Simulation summary

We ran r2SCAN+D3(BJ) on RbNa2Bi in Fm-3m and found that its E_form is -0.5 eV/atom.

We ran PBEsol on Au2GeSe3 in Imm2 and found that its E_form is 0.0 eV/atom.

We ran PBEsol on SbTe2Se3 in Pm and found that its E_form is -0.1 eV/atom.

We ran HSE06 on Y2Zr4Pt5Rh in I4/mmm and found that its E_form is -1.1 eV/atom.

We ran HSE06 on CuAg7Ge in Imm2 and found that its E_form is 0.1 eV/atom.

When CdY2ScC in P4/mmm is calculated with r2SCAN+SOC, the E_form is -0.5 eV/atom.

When TaWMo2S8 in P3m1 is calculated with r2SCAN+rVV10 (remark: doubtful: it includes the strain energy of another functional's geometry), the E_form is -1.1 eV/atom.

We ran HSE06 on AgInTe2 in R3m (remark: doubtful: it includes the strain energy of another functional's geometry) and found that its E_form is -0.3 eV/atom. Measurements on AgInTe2 (I-42d) find a formation enthalpy of -123 kJ/mol.